Computed values

When a Zn atom (with a share of the trapped electrons; neighbours O at 1.79, 1.83 and 2.50 Å; nearest metal Zn at 2.81 Å; 2.21 Å from the defect) at an O vacancy (charge 0; the missing O was bonded to 1 Ga and 2 Zn; nearest metals Ga at 1.5 Å, Zn at 1.5 Å, Zn at 2.2 Å, Zn at 3.2 Å and Zn at 3.6 Å) in amorphous Ga-Zn oxide (Ga:Zn = 1:5) is calculated with r²SCAN ΔSCF (remark: not checked against measurements; a learned potential made the glass), the E$_B$(Zn 2p) − ⟨E$_B$(Zn 2p, defect-free film)⟩ is 0.64 eV.
We ran PBEsol ΔSCF on HSE06 geometries on a Zn atom (bonded to 4 O at 1.92 to 2.08 Å; 3.3 Å from the defect's centre; 1.7 Å into the amorphous InGaZnO4 from the interface) at an O vacancy with added 2 H (charge +4; 1.9 Å into the amorphous InGaZnO4 from the interface) in a stack of amorphous Al2O3 on amorphous InGaZnO4 (remark: atoms' shifts narrowly missed their lab check; one small model of the interface; includes a wider rearrangement of the stack; atoms move off their sites; the passivant doesn't stay bonded at the defect) and found that its Zn 2p core-level shift relative to the same atom in the defect-free structure is 0.62 eV, its Zn 2p ΔBE, initial-state part (with defect minus without, same atom) is 0.60 eV and its ΔE$_B$^final(Zn 2p), screening term only, vs. the same atom without the defect is 0.02 eV.
When the metal atom (of those within 4 Å) whose 1s level changes most at interstitial H (charge +1) in amorphous InGaZnO$_4$ with a low mass density of 5.24 g cm⁻³ is calculated with HSE06 ΔSCF on r²SCAN geometries (remark: not checked against measurements; a learned potential made the glass; without the cell's charged background, about 0.2 eV higher per unit of positive charge; some sites include a lasting rearrangement of the glass), the mean Zn 2p core-level binding-energy shift over 16 Zn sites (relative to the Zn mean in the defect-free film) is 0.34 eV, the ΔE$_B$(Zn 2p) relative to the Zn average in the defect-free film (minimum of 16 Zn sites) is -0.22 eV, the E$_b$(Zn 2p, highest of 16 Zn sites) − E$_b$(Zn 2p, defect-free film mean) is 1.08 eV and the mean shift in Zn 2p core-electron binding energy (ΔCEBE) across the 12 sites whose first coordination shell is 4 O, measured from the Zn average in the defect-free film is 0.24 eV.
When a Zn atom (with a share of the trapped electrons; neighbours O at 2.00, 2.06 and 2.12 Å; nearest metal Ga at 2.55 Å; 2.35 Å from the defect) at interstitial H (charge -1; as a hydroxyl; nearest metals Ga at 2.3 Å, Zn at 2.3 Å, Zn at 2.6 Å, Zn at 2.7 Å and Zn at 2.8 Å) in amorphous In-Ga-Zn oxide (In:Ga:Zn = 1:3:6) is calculated with HSE06 ΔSCF on r²SCAN geometries (remark: not checked against measurements; a learned potential made the glass; metals trap two of the electrons, and in HSE06 such forms are almost never as stable as charge +1; without the cell's charged background, about 0.2 eV higher per unit of positive charge), the E$_B$(Zn 2p) − ⟨E$_B$(Zn 2p, defect-free film)⟩ is 0.00 eV.
We ran LAK ΔSCF on r²SCAN geometries on a Zn atom (with a share of the trapped electrons; neighbours O at 1.99, 2.00 and 2.02 Å; nearest metal Zn at 2.48 Å; 1.78 Å from the defect) at an O vacancy (charge 0; the missing O was bonded to 4 Zn; nearest metals Zn at 1.6 Å, Zn at 1.7 Å, Zn at 1.8 Å, Zn at 2.4 Å and Zn at 3.4 Å) in amorphous In-Zn oxide (In:Zn = 1:2) (remark: not checked against measurements; a learned potential made the glass) and found that its E$_B$(Zn 2p) − ⟨E$_B$(Zn 2p, defect-free film)⟩ is -0.10 eV.
When a Zn atom (neighbours O at 1.94, 1.98, 1.98 and 2.01 Å; nearest metal In at 2.95 Å) in amorphous indium-zinc oxide (2:1 In:Zn) (sample 6, generated by quenching, no defect introduced) is calculated with LAK ΔSCF on r²SCAN geometries (remark: not checked against measurements; a learned potential made the glass), the E$_B$(Zn 2p) − ⟨E$_B$(Zn 2p, defect-free film)⟩ is 0.06 eV.